Calculated properties

Formula & Case & Theory & Remark & Result \\
\hline
free-standing HfO2 slab (parent phase: polar orthorhombic Pca21, orientation: (101), cation layers: 8) & peroxide-type oxygen adsorption on both sides, 1 O per side per 36 Å² cell, polar c-axis & HSE06 on r2SCAN+rVV10 geometries & not checked against measurements; it may have no barrier to the lower form; only metastable; the k-mesh can miss a band edge & IE (positive polar face) 5.49 eV; IP on the negative side of the polarization 7.78 eV; EA (positive polar face) 2.19 eV; χ (P⁻ surface) 4.48 eV; theoretical band-gap energy (counting any surface states) 3.30 eV \\
unsupported (100) nanosheet comprising 8 cationic layers of t-ZrO2 (P42/nmc) & planes indexed in a 3.6 Å × 3.6 Å × 5.2 Å cell, no surface passivation, after in-plane cell relaxation, using pre-relaxation areas & HSE06 on r2SCAN+rVV10 geometries & not checked against measurements; the film left that phase as it relaxed, and what it became depends on the search; the k-mesh can miss a band edge & ionisation energy (mean of both faces) 7.56 eV; EA (average of both surfaces) 2.06 eV; theoretical band-gap energy (counting any surface states) 5.50 eV \\
free-standing Hf0.5Zr0.5O2 slab (parent phase: polar orthorhombic Pca21, orientation: (011), cation layers: 8) & polar axis c, Hf and Zr in alternate planes, at +1.5% biaxial strain, bare, faces named by its polarization as cut & HSE06 on r2SCAN+rVV10 geometries & not checked against measurements; the film left that phase as it relaxed, and what it became depends on the search; the k-mesh can miss a band edge & IE (positive polar face) 6.96 eV; IP on the negative side of the polarization 6.95 eV; EA (positive polar face) 1.62 eV; χ (P⁻ surface) 1.61 eV; theoretical band-gap energy (counting any surface states) 5.34 eV \\